Simulation summary

NaLuF4 (P1); r2SCAN; density 6.56 g/cm³; energy above competing phases -41 meV/atom; cohesive energy 5.44 eV/atom